Computed values

Q: What does PBEsol give for a Cu2Sr2Zn(100) slab in Immm, orthorhombic (4.2 Å slab)?
A: The electron work function is 2.6 eV.

Task: estimate the mBEEF result for a Mg5O6V(010) slab in C2/m, monoclinic (4.5 Å slab) (remark: doubtful).
Answer: electron work function 3.0 eV

Q: What does r2SCAN give for the (10-10) surface of PtNi3 in R-3m (4.5 Å film)?
A: The electron work function is 4.8 eV.

Q: What does rev-vdW-DF2 give for a CMoNbRu(11-20) slab in P-6m2, hexagonal (7.5 Å slab)?
A: The electron work function is 4.3 eV.

Q: What does HSE06 give for a Br6Cs2Tc(110) slab in Fm-3m, cubic (7.4 Å slab)?
A: The electron work function is 5.7 eV.

Q: What does r2SCAN give for an InRh2Y2(010) slab in Immm, orthorhombic (11.6 Å slab)?
A: The electron work function is 3.7 eV.

Task: estimate the HSE06 result for a CuRuZn2(110) slab in Fm-3m, cubic (8.3 Å slab).
Answer: electron work function 4.5 eV

Task: estimate the HISS result for a Ge4Pd5Pt4(101) slab in I4/m, tetragonal (7.4 Å slab).
Answer: electron work function 5.2 eV